Relaxed structures from a DFT study of Al on Cd's site at the Cd core of the Frank partial of interstitial type in CdTe (F-43m)

They can include metastable forms and reference structures, such as a clean host or a free molecule. Learned potentials proposed many of the starting structures, and made any amorphous part.

The defect in the dipole's cell (AlCd311Te312, charge +1), relaxed in r2SCAN:
624
Lattice="24.1519 -24.6526 0.0031 23.9229 24.6526 -0.1369 0 0 18.5481" pbc="T T T"
Cd 41.667 2.291 -0.116
Te 33.542 3.308 -0.058
Cd 35.854 5.046 -0.055
Te 19.863 7.133 -0.051
Te 28.044 7.084 -0.078
Cd 22.589 8.01 -0.066
Cd 30.72 8.105 -0.102
Te 22.673 10.861 -0.088
Te 30.765 10.979 -0.117
Cd 25.368 11.79 -0.102
Cd 17.412 12.189 -0.067
Te 27.944 -15.619 -0.028
Cd 30.644 -14.783 -0.021
Te 14.696 -12.527 0.007
Te 30.634 -11.961 -0.023
Te 22.799 -11.771 -0.027
Cd 17.252 -11.258 -0.012
Cd 33.415 -11.341 -0.021
Al 25.305 -10.866 -0.028
Te 33.353 -8.493 -0.022
Te 17.343 -8.413 -0.009
Cd 12.043 -8.167 0.02
Te 25.332 -8.199 -0.027
Cd 36.138 -7.944 -0.011
Cd 19.898 -7.151 -0.021
Cd 28.064 -7.152 -0.025
Te 12.216 -5.339 0.048
Cd 6.761 -5.108 0.008
Te 36.08 -5.07 0.03
Te 19.952 -4.301 -0.018
Te 28.073 -4.308 -0.022
Cd 30.823 -3.449 -0.013
Cd 22.628 -3.318 -0.023
Te 6.715 -2.287 -0.007
Te 30.842 -0.563 0.015
Te 22.616 -0.466 -0.027
Cd 17.049 0.313 -0.024
Cd 33.571 0.342 -0.009
Cd 25.334 0.455 -0.017
Te 17.014 3.326 0.028
Te 25.306 3.305 -0.04
Cd 28.03 4.228 -0.045
Cd 19.744 4.25 -0.024
Te 11.856 8.558 0.031
Cd 14.698 8.778 -0.019
Te 14.628 11.648 -0.033
Cd 11.827 5.799 0.298
Cd 37.748 1.99 1.076
Cd 40.49 -1.371 2
Te 8.08 1.556 2.006
Te 43.11 -2.342 2.106
Cd 13.667 -1.044 2.095
Cd 45.501 2.39 2.123
Cd 39.963 5.766 2.148
Cd 24.124 23.222 2.141
Cd 26.597 -14.645 2.248
Te 26.551 -11.75 2.155
Te 40.236 -5.807 2.186
Cd 42.989 -5.149 2.167
Te 15.997 -4.684 2.238
Cd 8.058 -1.244 2.221
Te 40.361 1.416 2.191
Cd 5.378 2.392 2.175
Te 12.86 4.114 2.243
Te 37.403 4.521 2.24
Te 32.106 7.18 2.215
Cd 26.665 8.014 2.24
Cd 34.56 8.684 2.162
Te 26.728 10.863 2.216
Te 34.693 11.532 2.184
Cd 21.372 11.864 2.233
Cd 29.395 11.889 2.201
Te 21.407 14.7 2.204
Te 29.452 14.743 2.186
Cd 24.099 15.6 2.194
Cd 16.086 16.031 2.222
Cd 32.035 15.957 2.185
Te 24.103 18.433 2.166
Cd 26.755 19.414 2.172
Te 24.212 -23.256 2.266
Te 21.387 -19.442 2.289
Cd 24.011 -18.443 2.286
Te 16.019 -16.066 2.307
Te 31.93 -15.755 2.292
Te 23.955 -15.603 2.303
Cd 18.612 -14.908 2.297
Te 34.679 -12.35 2.325
Te 18.702 -12.069 2.281
Cd 13.293 -11.755 2.33
Cd 21.295 -10.908 2.314
Cd 29.338 -10.912 2.257
Te 37.423 -9.046 2.301
Te 21.294 -8.078 2.286
Te 29.36 -8.094 2.308
Cd 15.927 -7.538 2.282
Cd 32.128 -7.357 2.295
Cd 23.962 -7.125 2.314
Te 8.22 -5.865 2.302
Te 32.132 -4.498 2.305
Te 24.034 -4.283 2.27
Cd 18.545 -3.395 2.305
Cd 26.731 -3.325 2.3
Te 2.841 -2.401 2.308
Te 18.5 -0.513 2.301
Te 26.743 -0.477 2.297
Cd 29.471 0.431 2.329
Cd 21.204 0.464 2.288
Te 21.164 3.324 2.292
Te 29.435 3.294 2.275
Cd 23.902 4.222 2.281
Cd 32.134 4.277 2.253
Cd 15.649 4.592 2.272
Te 5.053 5.211 2.269
Cd 7.704 6.086 2.275
Te 23.959 7.074 2.254
Te 15.837 7.511 2.288
Cd 18.594 8.217 2.269
Te 18.639 11.075 2.253
Cd 13.341 12.744 2.288
Te 13.419 -8.916 2.358
Cd 10.793 -4.604 2.364
Cd 34.921 -3.822 2.365
Te 34.878 -0.888 2.351
Cd 10.547 9.478 2.383
Te 10.873 -1.765 2.457
Cd 37.063 0.033 3.989
Te 39.038 -2.043 4.327
Cd 44.384 -1.421 4.435
Te 44.293 1.39 4.45
Cd 25.515 -22.245 4.538
Cd 38.912 -4.83 4.502
Te 4.012 1.441 4.475
Cd 41.64 2.275 4.548
Cd 8.975 2.358 4.537
Te 41.384 5.076 4.479
Cd 11.782 5.474 4.454
Te 35.966 7.918 4.478
Cd 30.721 8.106 4.533
Cd 38.494 9.273 4.489
Te 30.766 10.98 4.52
Cd 25.374 11.795 4.535
Cd 33.297 12.324 4.505
Te 25.425 14.64 4.511
Te 17.367 14.995 4.542
Cd 28.087 15.638 4.504
Cd 20.114 15.701 4.521
Te 20.124 18.521 4.486
Te 28.105 18.48 4.481
Cd 22.807 19.41 4.486
Te 22.861 22.241 4.457
Te 25.306 -19.413 4.595
Cd 20.072 -18.534 4.618
Cd 27.931 -18.415 4.577
Te 19.997 -15.718 4.621
Te 27.906 -15.581 4.574
Cd 30.607 -14.763 4.581
Cd 22.619 -14.677 4.631
Te 14.72 -12.536 4.627
Te 30.585 -11.939 4.586
Te 22.631 -11.839 4.623
Cd 33.363 -11.306 4.627
Cd 17.273 -11.241 4.594
Cd 25.268 -10.827 4.606
Te 9.499 -9.487 4.646
Te 33.35 -8.468 4.622
Te 17.338 -8.394 4.592
Te 25.351 -8.004 4.62
Cd 36.139 -7.941 4.625
Cd 19.915 -7.176 4.623
Cd 28.056 -7.088 4.636
Cd 6.793 -5.077 4.599
Te 19.971 -4.322 4.597
Te 28.102 -4.25 4.623
Cd 14.682 -3.939 4.634
Cd 30.849 -3.422 4.627
Cd 22.649 -3.332 4.591
Te 6.836 -2.245 4.565
Cd 4.151 -1.382 4.598
Te 22.629 -0.476 4.591
Cd 17.097 0.41 4.628
Cd 33.583 0.358 4.632
Cd 25.342 0.455 4.612
Te 25.313 3.305 4.598
Te 33.545 3.32 4.576
Te 16.968 3.365 4.591
Cd 28.035 4.23 4.592
Cd 19.727 4.25 4.602
Cd 35.855 5.061 4.578
Te 8.974 5.166 4.602
Te 19.863 7.132 4.589
Te 28.045 7.086 4.557
Cd 22.59 8.009 4.574
Te 11.838 8.32 4.639
Cd 14.648 8.744 4.592
Te 22.679 10.861 4.551
Te 14.592 11.61 4.608
Cd 17.377 12.162 4.568
Cd 12.019 -8.12 4.678
Te 36.082 -5.065 4.667
Te 14.583 -1.081 4.683
Te 30.855 -0.54 4.655
Te 12.132 -5.285 4.752
Te 11.718 1.764 4.939
Cd 11.549 -1.096 5.083
Cd 37.724 1.999 5.661
Cd 40.478 -1.376 6.646
Cd 45.567 2.375 6.75
Te 40.228 -5.808 6.821
Cd 42.98 -5.15 6.806
Te 43.099 -2.343 6.751
Te 7.672 1.402 6.799
Te 40.312 1.408 6.841
Cd 39.945 5.768 6.791
Cd 34.561 8.679 6.801
Te 34.699 11.525 6.818
Cd 29.396 11.887 6.839
Te 21.408 14.696 6.838
Te 29.446 14.741 6.826
Cd 24.101 15.599 6.827
Cd 32.022 15.968 6.823
Te 24.119 18.433 6.799
Cd 26.774 19.417 6.797
Cd 24.15 23.237 6.755
Te 24.291 -23.24 6.88
Te 21.397 -19.46 6.925
Te 29.197 -19.379 6.909
Cd 24.013 -18.441 6.913
Te 31.897 -15.701 6.915
Te 23.97 -15.61 6.93
Cd 18.587 -14.898 6.935
Cd 26.622 -14.641 6.922
Te 34.669 -12.386 6.924
Te 18.646 -12.062 6.931
Cd 13.306 -11.778 6.944
Te 26.627 -11.806 6.9
Cd 21.25 -10.925 6.947
Cd 29.33 -10.931 6.93
Te 37.417 -9.049 6.938
Te 21.304 -8.081 6.933
Te 29.37 -8.098 6.939
Cd 15.967 -7.61 6.944
Cd 32.122 -7.342 6.945
Cd 23.967 -7.075 6.942
Te 8.161 -5.854 6.949
Te 16.092 -4.76 6.929
Te 32.147 -4.482 6.946
Te 24.019 -4.232 6.928
Cd 18.602 -3.385 6.919
Cd 26.725 -3.306 6.94
Te 2.87 -2.394 6.901
Te 18.547 -0.509 6.92
Te 26.741 -0.458 6.939
Cd 21.238 0.466 6.911
Cd 5.069 2.458 6.869
Te 21.159 3.327 6.918
Te 29.438 3.301 6.914
Cd 23.896 4.225 6.912
Cd 32.138 4.281 6.891
Te 37.391 4.51 6.875
Cd 7.71 6.156 6.903
Te 23.965 7.075 6.891
Te 32.105 7.182 6.852
Te 15.81 7.497 6.926
Cd 26.671 8.015 6.876
Cd 18.586 8.212 6.907
Cd 10.535 9.422 6.922
Te 26.729 10.864 6.854
Te 18.63 11.069 6.888
Cd 21.366 11.858 6.866
Cd 13.324 12.743 6.925
Cd 16.079 16.029 6.858
Te 15.999 -16.066 6.952
Te 13.438 -8.941 6.968
Cd 34.934 -3.806 7.003
Cd 8.077 -1.413 6.952
Te 34.905 -0.869 6.987
Cd 29.47 0.439 6.968
Cd 15.91 4.544 6.982
Cd 10.688 -4.524 7.086
Te 12.98 4.726 7.107
Te 10.752 -1.753 7.6
Te 12.012 2.143 7.648
Cd 37.071 0.045 8.661
Te 14.54 -0.918 8.819
Cd 9.215 2.526 8.804
Te 39.033 -2.05 8.974
Cd 38.912 -4.837 9.145
Cd 44.404 -1.425 9.066
Te 44.307 1.387 9.062
Te 41.389 5.074 9.108
Te 35.96 7.91 9.12
Cd 38.48 9.279 9.137
Cd 33.305 12.324 9.139
Te 25.414 14.632 9.149
Cd 28.074 15.625 9.143
Te 20.135 18.532 9.119
Te 28.073 18.464 9.128
Cd 22.82 19.42 9.113
Te 22.887 22.249 9.076
Cd 25.457 -22.236 9.242
Te 25.292 -19.409 9.236
Cd 20.075 -18.529 9.241
Cd 27.924 -18.43 9.239
Te 19.999 -15.714 9.245
Te 27.92 -15.605 9.246
Cd 22.624 -14.668 9.241
Te 22.642 -11.834 9.247
Cd 25.306 -10.853 9.245
Te 25.344 -8.015 9.247
Cd 28.043 -7.095 9.249
Cd 14.663 -3.763 9.158
Te 22.619 -0.454 9.248
Cd 17.054 0.309 9.25
Te 3.943 1.437 9.224
Cd 41.655 2.275 9.159
Te 25.309 3.313 9.234
Te 33.543 3.318 9.215
Cd 19.748 4.245 9.25
Cd 28.034 4.234 9.229
Cd 35.854 5.051 9.218
Te 9.047 5.268 9.214
Te 19.865 7.129 9.223
Te 28.047 7.089 9.196
Cd 22.59 8.008 9.208
Cd 30.724 8.108 9.172
Te 22.673 10.86 9.187
Te 30.772 10.982 9.157
Te 14.62 11.651 9.241
Cd 25.369 11.789 9.172
Cd 17.404 12.189 9.207
Te 17.381 15.018 9.178
Cd 20.13 15.714 9.156
Cd 30.613 -14.758 9.253
Te 14.688 -12.531 9.281
Te 30.617 -11.939 9.251
Cd 17.247 -11.263 9.262
Cd 33.394 -11.339 9.253
Te 9.505 -9.488 9.271
Te 33.357 -8.489 9.252
Te 17.358 -8.417 9.265
Cd 12.049 -8.169 9.294
Cd 36.137 -7.941 9.263
Cd 19.926 -7.165 9.253
Te 12.222 -5.341 9.322
Cd 6.76 -5.108 9.282
Te 36.082 -5.066 9.305
Te 19.964 -4.308 9.256
Te 28.103 -4.252 9.252
Cd 30.847 -3.418 9.261
Cd 22.635 -3.307 9.252
Te 6.714 -2.287 9.267
Cd 4.055 -1.387 9.251
Te 30.86 -0.537 9.289
Cd 33.589 0.357 9.265
Cd 25.338 0.464 9.257
Te 17.016 3.323 9.303
Te 11.845 8.565 9.305
Cd 14.689 8.781 9.255
Cd 11.817 5.805 9.572
Cd 37.742 1.991 10.349
Cd 40.49 -1.374 11.278
Te 8.076 1.56 11.279
Cd 42.989 -5.149 11.442
Te 43.111 -2.342 11.382
Cd 13.665 -1.046 11.364
Cd 5.375 2.406 11.45
Cd 45.5 2.384 11.397
Cd 39.955 5.762 11.424
Cd 34.562 8.686 11.441
Te 24.102 18.434 11.44
Cd 26.754 19.414 11.445
Cd 24.123 23.221 11.415
Te 24.212 -23.258 11.54
Te 40.235 -5.806 11.462
Te 16.006 -4.69 11.513
Cd 8.057 -1.24 11.493
Te 40.352 1.411 11.472
Te 12.857 4.116 11.511
Cd 32.137 4.282 11.53
Te 37.396 4.518 11.516
Cd 15.646 4.592 11.543
Cd 7.694 6.099 11.549
Te 23.961 7.074 11.529
Te 32.107 7.184 11.491
Cd 26.667 8.014 11.514
Cd 18.592 8.216 11.54
Te 26.73 10.864 11.49
Te 18.638 11.075 11.524
Te 34.698 11.533 11.462
Cd 21.37 11.863 11.506
Cd 29.397 11.888 11.474
Te 21.406 14.7 11.478
Te 29.453 14.743 11.46
Cd 24.098 15.6 11.468
Cd 16.084 16.031 11.497
Cd 32.037 15.956 11.457
Te 21.387 -19.45 11.562
Te 29.195 -19.428 11.551
Cd 24.008 -18.437 11.555
Te 16.005 -16.072 11.585
Te 31.914 -15.741 11.563
Te 23.961 -15.607 11.556
Cd 18.596 -14.911 11.565
Cd 26.61 -14.632 11.559
Te 34.664 -12.343 11.605
Te 18.658 -12.076 11.577
Cd 13.301 -11.757 11.612
Te 26.624 -11.798 11.595
Cd 21.257 -10.927 11.553
Cd 29.329 -10.924 11.568
Te 37.422 -9.045 11.576
Te 13.426 -8.917 11.633
Te 21.31 -8.084 11.568
Te 29.366 -8.093 11.563
Cd 15.938 -7.546 11.553
Cd 32.122 -7.352 11.564
Cd 23.972 -7.078 11.556
Te 8.221 -5.865 11.575
Cd 10.794 -4.604 11.634
Te 32.141 -4.49 11.578
Te 24.029 -4.236 11.566
Cd 34.928 -3.816 11.64
Cd 18.556 -3.4 11.575
Cd 26.733 -3.307 11.568
Te 2.841 -2.401 11.58
Te 34.888 -0.881 11.628
Te 18.504 -0.517 11.576
Te 26.748 -0.459 11.574
Cd 29.476 0.441 11.603
Cd 21.209 0.46 11.568
Te 21.166 3.322 11.569
Te 29.438 3.302 11.551
Cd 23.903 4.223 11.557
Te 15.835 7.511 11.558
Cd 13.328 12.745 11.564
Te 10.871 -1.764 11.729
Cd 10.533 9.485 11.657
Cd 37.068 0.036 13.275
Te 39.041 -2.043 13.606
Cd 44.384 -1.421 13.711
Te 4.012 1.441 13.746
Te 44.293 1.39 13.727
Cd 11.782 5.475 13.724
Te 22.861 22.241 13.732
Cd 25.515 -22.244 13.811
Cd 38.911 -4.83 13.78
Te 6.836 -2.245 13.837
Cd 41.64 2.275 13.823
Cd 8.975 2.359 13.807
Te 41.384 5.075 13.752
Te 28.045 7.086 13.833
Te 35.966 7.917 13.758
Cd 22.59 8.009 13.848
Cd 30.722 8.106 13.809
Cd 38.494 9.272 13.771
Te 22.678 10.861 13.823
Te 30.766 10.98 13.795
Cd 25.374 11.795 13.808
Cd 17.377 12.162 13.839
Cd 33.297 12.323 13.78
Te 25.425 14.639 13.784
Te 17.367 14.995 13.817
Cd 28.087 15.638 13.777
Cd 20.114 15.702 13.796
Te 20.124 18.521 13.761
Te 28.105 18.48 13.753
Cd 22.807 19.41 13.761
Te 25.307 -19.413 13.865
Cd 20.072 -18.535 13.884
Cd 27.932 -18.416 13.871
Te 19.997 -15.718 13.887
Te 27.906 -15.581 13.895
Cd 30.607 -14.762 13.865
Cd 22.619 -14.677 13.862
Te 14.72 -12.537 13.918
Te 30.584 -11.939 13.908
Te 22.631 -11.839 13.88
Cd 33.363 -11.307 13.922
Cd 17.273 -11.241 13.9
Cd 25.268 -10.827 13.893
Te 9.499 -9.487 13.919
Te 33.35 -8.468 13.893
Te 17.338 -8.394 13.875
Cd 12.019 -8.12 13.948
Te 25.351 -8.004 13.881
Cd 36.139 -7.941 13.899
Cd 19.915 -7.176 13.875
Cd 28.056 -7.088 13.871
Cd 6.793 -5.077 13.871
Te 36.082 -5.064 13.944
Te 19.971 -4.322 13.879
Te 28.102 -4.25 13.89
Cd 14.682 -3.939 13.9
Cd 30.85 -3.422 13.894
Cd 22.649 -3.332 13.894
Cd 4.151 -1.382 13.869
Te 22.629 -0.476 13.881
Te 30.856 -0.54 13.928
Cd 17.096 0.41 13.898
Cd 33.584 0.358 13.906
Cd 25.342 0.455 13.889
Te 25.312 3.305 13.876
Te 33.545 3.32 13.853
Te 16.967 3.365 13.862
Cd 19.726 4.25 13.875
Cd 28.035 4.23 13.869
Cd 35.855 5.06 13.857
Te 8.973 5.167 13.868
Te 19.862 7.132 13.861
Te 11.838 8.321 13.904
Cd 14.648 8.744 13.862
Te 14.592 11.61 13.878
Te 12.132 -5.285 14.022
Te 14.582 -1.081 13.953
Te 11.719 1.764 14.209
Cd 11.55 -1.097 14.354
Cd 37.727 1.999 14.95
Cd 40.479 -1.372 15.926
Te 43.099 -2.343 16.027
Cd 45.568 2.381 16.024
Cd 24.151 23.238 16.029
Te 40.229 -5.808 16.097
Cd 42.981 -5.149 16.081
Te 7.677 1.398 16.071
Te 40.319 1.412 16.121
Cd 5.071 2.443 16.144
Cd 39.953 5.772 16.068
Te 32.104 7.178 16.128
Cd 34.56 8.677 16.079
Te 26.727 10.863 16.128
Te 34.694 11.524 16.096
Cd 21.368 11.859 16.139
Cd 29.394 11.887 16.112
Te 21.408 14.697 16.112
Te 29.445 14.741 16.099
Cd 24.101 15.599 16.101
Cd 16.081 16.029 16.132
Cd 32.02 15.968 16.095
Te 24.119 18.433 16.073
Cd 26.775 19.417 16.07
Te 24.291 -23.238 16.154
Te 21.397 -19.452 16.198
Te 29.207 -19.394 16.188
Cd 24.017 -18.447 16.182
Te 16.013 -16.06 16.23
Te 31.913 -15.713 16.186
Te 23.963 -15.606 16.183
Cd 18.603 -14.895 16.203
Cd 26.609 -14.654 16.234
Te 34.684 -12.394 16.204
Te 18.69 -12.055 16.228
Cd 13.297 -11.777 16.226
Cd 21.289 -10.906 16.186
Cd 29.338 -10.919 16.241
Te 37.418 -9.05 16.212
Te 13.432 -8.94 16.243
Te 21.288 -8.075 16.214
Te 29.364 -8.098 16.194
Cd 15.956 -7.603 16.215
Cd 32.129 -7.347 16.214
Cd 23.957 -7.122 16.184
Te 8.16 -5.854 16.221
Te 16.083 -4.754 16.204
Te 32.138 -4.489 16.219
Te 24.025 -4.28 16.225
Cd 18.591 -3.38 16.19
Cd 26.724 -3.324 16.208
Te 2.87 -2.394 16.173
Cd 8.078 -1.417 16.224
Te 18.542 -0.505 16.195
Te 26.736 -0.476 16.216
Cd 29.464 0.429 16.241
Cd 21.232 0.47 16.191
Te 21.156 3.33 16.194
Te 29.435 3.292 16.189
Cd 23.894 4.224 16.188
Cd 32.135 4.276 16.168
Te 37.398 4.516 16.152
Cd 7.72 6.144 16.178
Te 23.963 7.075 16.166
Te 15.811 7.496 16.196
Cd 26.669 8.014 16.151
Cd 18.587 8.213 16.178
Cd 10.549 9.414 16.197
Te 18.632 11.069 16.159
Cd 13.336 12.743 16.2
Te 26.553 -11.755 16.34
Cd 34.928 -3.81 16.279
Te 34.899 -0.874 16.264
Cd 15.91 4.544 16.253
Cd 10.687 -4.525 16.356
Te 12.981 4.724 16.377
Te 10.753 -1.754 16.871
Te 12.016 2.14 16.918
Cd 37.06 0.043 17.943
Te 14.534 -0.912 18.096
Cd 9.22 2.518 18.078
Te 39.028 -2.049 18.248
Cd 44.406 -1.423 18.34
Te 44.314 1.389 18.336
Cd 38.911 -4.836 18.419
Cd 14.653 -3.758 18.431
Te 41.409 5.093 18.382
Te 35.966 7.908 18.394
Cd 38.486 9.28 18.411
Cd 33.296 12.325 18.413
Te 25.414 14.633 18.423
Cd 28.074 15.626 18.417
Cd 20.132 15.715 18.43
Te 20.137 18.533 18.393
Te 28.073 18.465 18.402
Cd 22.821 19.42 18.387
Te 22.889 22.25 18.35
Cd 25.457 -22.236 18.516
Te 25.291 -19.405 18.51
Cd 20.094 -18.498 18.515
Cd 27.93 -18.452 18.513
Te 20.037 -15.673 18.519
Cd 22.682 -14.674 18.515
Te 9.5 -9.487 18.545
Cd 4.054 -1.393 18.525
Te 3.94 1.43 18.499
Te 9.057 5.26 18.489
Te 17.383 15.018 18.452
